r2SCAN+rVV10 run on Ba3HfTa4O15 (barium hafnium tantalum oxide) (P4/mbm, no. 127) finished: formation energy = -3.4 eV per atom
r2SCAN+rVV10 run on Eu3HgO (europium mercury oxide) (Pm-3m, no. 221) finished: formation energy = -1.5 eV per atom
r2SCAN+rVV10 run on ReTe2Cl4 (I-4, no. 82) finished: formation energy = -0.7 eV per atom
r2SCAN run on Hf5Ga2C3 (hafnium gallium carbide) (R-3m, no. 166) finished: formation energy = -0.9 eV per atom